Within HSE06 hybrid DFT, Sr2Sc2InGa [Imma, orthorhombic] is found to have a mean atomic volume of 30.9 Å3/atom.